r2SCAN ΔSCF gives an O atom (bonded to 3 Hf at 1.99 to 2.16 Å; 2.7 Å from the defect's centre; 4.4 Å into the monoclinic HfO2(010) from the electrode's outer plane) at H on O's site (1.7 Å into the monoclinic HfO2(010) from the electrode's outer plane) in a stack of m-HfO<sub>2</sub>(010) between Pt(111) electrodes (remark: atoms' shifts narrowly missed their lab check; one small model of the interface; the oxide's binding energies are probably too high) a Fermi-level-referenced O 1s binding energy (calibrated with one measured line) of 530.22 eV.
RPBE ΔSCF on r2SCAN+rVV10 geometries predicts that an O atom (bonded to Si and Ti of the surface) of reacted Co(CO)3(NO) (split into C3CoO3 (on Si and Ti), N (on Si and Ti) and O (on Si and Ti)) on clean (001)-oriented C54 TiSi<sub>2</sub> surface (coverage 0.64 per nm²) (remark: its lab check passed, but had no case like this; the thin slab distorts; the surface is metastable, as it has a lower form; other products may be lower) has an O 1s BE (vs. E<sub>F</sub>, one-point calibration to experiment) of 530.05 eV.
PBEsol ΔSCF on r2SCAN+rVV10 geometries gives an O atom (bonded to C, and to Y of the surface) of intact adsorbed HCOOH on Y<sub>2</sub>O<sub>3</sub>(111) (bixbyite, clean surface) (coverage 0.52 per nm²) (remark: its lab check passed, but had no case like this; at best metastable, as a reacted form is lower) a BE(O 1s) relative to E<sub>vac</sub> of the surface prior to adsorption (single-line experimental calibration) of 535.45 eV and an O 1s CLS relative to the substrate component of 1.40 eV.
PBEsol ΔSCF on r2SCAN+rVV10 geometries gives a surface O atom (bonded to 2 Hf, and to Ta of the adsorbate; 0.1 Å above the adsorbate-free surface's top heavy atom) beside reacted Ta(NMe2)5 (split into C8H24N4Ta (on Hf and O) and C2H6N (on Hf)) on bare m-HfO<sub>2</sub>(001) surface (coverage 0.95 per nm²) (remark: its lab check passed, but had no case like this; the surface is metastable, as it has a lower form; includes a rearrangement of the slab; other products may be lower) a BE(O 1s) relative to E<sub>vac</sub> of the surface prior to adsorption (single-line experimental calibration) of 536.16 eV and an O 1s CLS relative to the substrate component of -0.03 eV.
PBEsol ΔSCF on r2SCAN+rVV10 geometries predicts that a surface O atom (bonded to Ir, and to S of the adsorbate; 0.9 Å above the adsorbate-free surface's top heavy atom) beside reacted SOCl2 (split into ClOS (on Ir and O) and Cl (on Ir)) on (2×2)-O_fcc/Ir(111) at θ_O = 0.25 (coverage 0.98 per nm²) (remark: other products may be lower) has an O 1s BE (vs. E<sub>F</sub>, one-point calibration to experiment) of 530.96 eV.
PBEsol ΔSCF on r2SCAN+rVV10 geometries predicts that an O atom (in CH3O3S; bonded to S, and to Ti of the surface; one of 2 alike) of reacted MeSO3H (split into CH3O3S (on Ti) and H (on O)) on hydroxylated anatase TiO2(001), with 4.7 terminal OH per nm² (coverage 0.78 per nm²) (remark: its lab check passed, but had no case like this; the real surface's full reconstruction is left out; other products may be lower) has a BE(O 1s) relative to E<sub>vac</sub> of the surface prior to adsorption (single-line experimental calibration) of 537.67 eV and an O 1s CLS relative to the substrate component of 1.98 eV.
r2SCAN ΔSCF on r2SCAN+rVV10 geometries gives a surface O atom (bonded to W of the adsorbate; 4.6 Å above the adsorbate-free surface's top heavy atom) beside reacted WCl6 (split into Cl5OW (with O from the slab, on Al) and Cl (on Al)) on clean α-Al<sub>2</sub>O<sub>3</sub>(0001) slab (coverage 0.73 per nm²) (remark: its lab check passed, but had no case like this; other products may be lower; less sure, as electrons probably drifted into a level that the hole pulls down) a BE(O 1s) relative to E<sub>vac</sub> of the surface prior to adsorption (single-line experimental calibration) of 537.09 eV, an O 1s CLS relative to the substrate component of 1.75 eV and a relaxation contribution to the O 1s chemical shift with respect to the substrate peak of -1.22 eV.
PBEsol ΔSCF on r2SCAN+rVV10 geometries predicts that an O atom (in CH3O; bonded to C, and to Si of the surface) of reacted HCHO (turned into CH3O (with H from the slab, on Si)) on hydrogen-passivated Si<sub>0.5</sub>Ge<sub>0.5</sub>(100)-2×1 surface (one H on each dimer atom) (coverage 0.82 per nm²) (remark: one random arrangement of the alloy; other products may be lower) has a BE(O 1s) relative to E<sub>vac</sub> of the surface prior to adsorption (single-line experimental calibration) of 536.47 eV.
r2SCAN ΔSCF on r2SCAN+rVV10 geometries gives an O atom (in CH3O; bonded to C, and to Ta of the surface) of reacted SiMe3(OMe) (split into C3H9Si (on N) and CH3O (on Ta)) on bare cubic TaN(100), distorted (coverage 0.65 per nm²) (remark: its lab check passed, but had no case like this; the thin slab distorts; the surface is metastable, as it has a lower form; the slab is probably too thin, so it may be 0.4 eV off; other products may be lower) an O 1s BE (vs. E<sub>F</sub>, one-point calibration to experiment) of 531.59 eV.
HSE06 ΔSCF on r2SCAN+rVV10 geometries predicts that a surface O atom (bonded to Ga, and to Ti of the adsorbate; 0.1 Å below the adsorbate-free surface's top heavy atom) beside the adsorbed product of the step O-H* + TiCl4 → O-TiCl3* + HCl on (OH + H)/GaAs(110) (one Ga-OH bond per top Ga, one As-H bond per top As) (coverage 0.74 per nm²) (remark: its lab check passed, but had no case like this; the surface is metastable, as it has a lower form; the product may have lower forms) has a BE(O 1s) relative to E<sub>vac</sub> of the surface prior to adsorption (single-line experimental calibration) of 535.90 eV.
PBEsol ΔSCF on r2SCAN+rVV10 geometries gives a surface O atom (bonded to 2 La, and to Ta of the adsorbate; 0.2 Å above the adsorbate-free surface's top heavy atom) beside the adsorbed product of the step O-H* + TaCl5 → O-TaCl4* + HCl on hydroxyl-covered hexagonal La<sub>2</sub>O<sub>3</sub>(0001) bearing 10.0 OH groups per square nanometer (coverage 0.83 per nm²) (remark: its lab check passed, but had no case like this; one of several forms of this termination; the surface is metastable, as it has a lower form; the product may have lower forms; a little less sure, as it converged slowly) a BE(O 1s) relative to E<sub>vac</sub> of the surface prior to adsorption (single-line experimental calibration) of 535.74 eV.
r2SCAN ΔSCF on r2SCAN+rVV10 geometries gives an O atom (in C12H10Co2O6; bonded to C; one of 4 alike) of reacted dicobalt hexacarbonyl tert-butylacetylene (rearranged) on bare Al(111) (coverage 0.91 per nm²) (remark: its lab check passed, but had no case like this; other products may be lower) an O 1s BE (vs. E<sub>F</sub>, one-point calibration to experiment) of 532.94 eV.
PBEsol ΔSCF on r2SCAN+rVV10 geometries predicts that an O atom (bonded to 3 Ta of the surface; one of 2 alike) of reacted O2 (split into 2 × O (on Ta)) on bare Ta(110) (coverage 0.81 per nm²) (remark: other products may be lower) has an O 1s BE (vs. E<sub>F</sub>, one-point calibration to experiment) of 530.81 eV.
HSE06 ΔSCF on r2SCAN+rVV10 geometries predicts that a surface O atom (bonded to 4 Ga; 1.5 Å below the adsorbate-free surface's top heavy atom) beside reacted BCl3 (split into BCl2 (on Ga and O) and Cl (on Ga)) on clean β-Ga<sub>2</sub>O<sub>3</sub>(010) surface (coverage 0.73 per nm²) (remark: its lab check passed, but had no case like this; the surface is metastable, as it has a lower form; other products may be lower) has a BE(O 1s) relative to E<sub>vac</sub> of the surface prior to adsorption (single-line experimental calibration) of 536.81 eV and an O 1s CLS relative to the substrate component of 0.52 eV.
r2SCAN ΔSCF on r2SCAN+rVV10 geometries predicts that an O atom (in CHO2; bonded to C, and to Ga of the surface; one of 2 alike) of reacted HCOOH (split into CHO2 (on Ga) and H (on N)) on clean GaN(10-10) slab (coverage 1.01 per nm²) (remark: its lab check passed, but had no case like this; other products may be lower) has a BE(O 1s) relative to E<sub>vac</sub> of the surface prior to adsorption (single-line experimental calibration) of 537.71 eV.
HSE06 ΔSCF on r2SCAN+rVV10 geometries gives an O atom (in C6H13O3V; bonded to C and V) of the adsorbed product of the step O-VO(OiPr)2* + H → O-VO(OiPr)(OCMe2)* + H2 (earlier: VO(OiPr)3 binds at O-H and loses OiPr as iPrOH) on OH-terminated α-cristobalite SiO<sub>2</sub>(101) bearing 4.9 single Si–OH groups per square nanometer (coverage 0.61 per nm²) (remark: its lab check passed, but had no case like this; the product may have lower forms; less sure, as electrons probably drifted into a level that the hole pulls down) a BE(O 1s) relative to E<sub>vac</sub> of the surface prior to adsorption (single-line experimental calibration) of 538.62 eV and an O 1s CLS relative to the substrate component of 0.67 eV.
HSE06 ΔSCF on r2SCAN+rVV10 geometries predicts that an O atom (bonded to H and C) of intact adsorbed acetylacetone (enol) on clean 4H-SiC(11-20) surface (coverage 0.93 per nm²) (remark: at best metastable, as a reacted form is lower) has a BE(O 1s) relative to E<sub>vac</sub> of the surface prior to adsorption (single-line experimental calibration) of 536.91 eV.
LAK ΔSCF on r2SCAN geometries gives an O atom (bonded to 2 Hf at 2.01 to 2.63 Å, 1 Zr at 2.13 Å and 1 La at 2.26 Å; bonded to the added La; 4.0 Å into the orthorhombic Hf0.5Zr0.5O2 from the electrode's outer plane that the polarization points away from) at La on Zr's site (2.9 Å into the orthorhombic Hf0.5Zr0.5O2 from the electrode's outer plane that the polarization points away from) in a stack of o-Hf<sub>0.5</sub>Zr<sub>0.5</sub>O<sub>2</sub> layer with TiN(111) contacts on both sides and a surplus of 5.6 O atoms per nm² (remark: atoms' shifts narrowly missed their lab check; one small model of the interface; the oxide has a head-to-head domain wall; the oxide's binding energies are probably too high) a Fermi-level-referenced O 1s binding energy (calibrated with one measured line) of 531.10 eV.
LAK ΔSCF on r2SCAN geometries predicts that an O atom (bonded to 1 W at 1.94 Å and 2 Zr at 2.13 to 2.18 Å; 3.2 Å from the defect's centre; 2.0 Å into the orthorhombic Hf0.5Zr0.5O2 from the electrode's outer plane that the polarization points towards) at interstitial N (in the electrode's outer plane that the polarization points towards) in a stack of W(001)/o-Hf<sub>0.5</sub>Zr<sub>0.5</sub>O<sub>2</sub>/W(001) heterostructure with excess O at an areal density of 6.0 nm⁻² (remark: atoms' shifts narrowly missed their lab check; one small model of the interface; the stack has a lower, rebuilt form; atoms move off their sites; the oxide's binding energies are probably too high) has a Fermi-level-referenced O 1s binding energy (calibrated with one measured line) of 530.80 eV.
PBEsol ΔSCF on r2SCAN+rVV10 geometries predicts that a surface O atom (bonded to H and Al, and to Hf of the adsorbate; donating an H bond to O; 0.1 Å above the adsorbate-free surface's top heavy atom) beside intact adsorbed Hf(NMe2)4 on AlN(10-10), with one OH on each top Al and one H on each top N (coverage 1.08 per nm²) (remark: its lab check passed, but had no case like this; the surface is metastable, as it has a lower form; at best metastable, as a reacted form is lower) has a BE(O 1s) relative to E<sub>vac</sub> of the surface prior to adsorption (single-line experimental calibration) of 536.21 eV.
LAK ΔSCF on r2SCAN geometries gives an O atom (bonded to 4 Hf at 2.10 to 2.33 Å; 2.4 Å from the defect's centre; 4.1 Å into the monoclinic HfO2(010) from the electrode's outer plane) at H on O's site (1.8 Å into the monoclinic HfO2(010) from the electrode's outer plane) in a stack of m-HfO<sub>2</sub>(010) between Mo(110) electrodes (remark: atoms' shifts narrowly missed their lab check; one small model of the interface; atoms move off their sites; the oxide's binding energies are probably too high) a Fermi-level-referenced O 1s binding energy (calibrated with one measured line) of 531.10 eV.
r2SCAN ΔSCF on r2SCAN+rVV10 geometries gives an O atom (bonded to O, and to Si of the surface; one of 2 alike) of intact adsorbed O3 on clean β-Si<sub>3</sub>N<sub>4</sub>(10-10) surface (coverage 0.76 per nm²) (remark: its lab check passed, but had no case like this; a bond of the surface opens; less sure, as electrons probably drifted into a level that the hole pulls down) a BE(O 1s) relative to E<sub>vac</sub> of the surface prior to adsorption (single-line experimental calibration) of 538.28 eV.
r2SCAN ΔSCF predicts that an O atom (bonded to 1 Mg at 2.06 Å and 3 Zr at 2.10 to 2.30 Å; bonded to the added Mg; 4.4 Å into the monoclinic ZrO2(010) from the electrode's outer plane) at Mg on Zr's site (3.2 Å into the monoclinic ZrO2(010) from the electrode's outer plane) in a stack of (010)-oriented monoclinic ZrO<sub>2</sub> between two (001)-oriented TiN electrodes with O added at an areal density of 5.5 nm⁻² (remark: atoms' shifts narrowly missed their lab check; one small model of the interface; includes a wider rearrangement of the stack; the oxide's binding energies are probably too high) has a Fermi-level-referenced O 1s binding energy (calibrated with one measured line) of 530.66 eV.
PBEsol ΔSCF on r2SCAN+rVV10 geometries gives an O atom (in C6H17HfN2O; bonded to H and Hf, and to Zr of the surface) of the adsorbed product of the step O-Hf(NEtMe)3* + H2O → O-Hf(NEtMe)2(OH)* + HNEtMe (earlier: Hf(NEtMe)4 binds at O-H and loses NEtMe as HNEtMe) on hydroxyl-covered monoclinic ZrO<sub>2</sub>(-111) with a bridging OH density of 4.5 × 10¹⁴ cm⁻² (coverage 0.75 per nm²) (remark: its lab check passed, but had no case like this; the product may have lower forms) a BE(O 1s) relative to E<sub>vac</sub> of the surface prior to adsorption (single-line experimental calibration) of 536.78 eV and an O 1s CLS relative to the substrate component of 1.95 eV.